Task: estimate the r²SCAN+rVV10 result for the reaction Ge-Se + HF → Ge-F + H-Se of one molecule with one Ge-Se bond in GeSe2 (amorphous) (attack on Ge bonded to 4 Se, cleaving one typical 2.38 Å bond to Se that bridges 2 Ge at 80°) (remark: not checked against measurements; a learned potential made the glass).
Answer: energy of the molecule beside the bond before it reacts (relative to the free gas and the empty glass) -0.37 eV